zircon terbium orthovanadate | r2SCAN | mean on site force constant (Tb) 216 N/m | mean on site force constant (V) 821 N/m | mean on site force constant (O) 247 N/m
copper aluminium ditelluride (Pm) | r²SCAN and r²SCAN+rVV10 | static dielectric constant 10.3
barium molybdenum oxide Ba₂MoO₅ (Pna2₁), at T = 300 K | r2SCAN | frequency below which heat is carried in 100 nm grains (50%) 47 cm-1 | frequency below which heat is carried in 100 nm grains (90%) 283 cm-1
barium vanadium sulfide Ba₃V₂S₇ (P6₃) | r²SCAN+rVV10 | highest phonon frequency 517 cm-1 | highest longitudinal phonon frequency at gamma 511 cm-1 | mean phonon frequency 192 cm-1 | Debye temperature of the mean phonon frequency 369 K | widest phonon gap 96 cm-1 | zero point energy 35.7 meV/atom